Calculations on Ru incorporated on the Mo sublattice in MoN in P3m1 (1 out of 18) with hybrid DFT (HSE06) (remark: doubtful: it includes the strain energy of another functional's geometry) yield a substitutional energy of 1.21 eV.
Calculations on Ga incorporated on the Hg sublattice in CdHgZn2Te4 in Cm (1 out of 4) with PET-OMAD-S (machine-learned potential) yield a substitutional energy of -0.07 eV.